{"formula": "B6AlInSb6As2", "sg": "Fmm2, No. 42", "xc": "hybrid DFT (HSE06)", "remark": "doubtful: it includes the strain energy of another functional's geometry", "B3AlSb3As–B3InSb3As mixing energy (Pmm2 endmembers as reference) [meV/atom]": 2.850}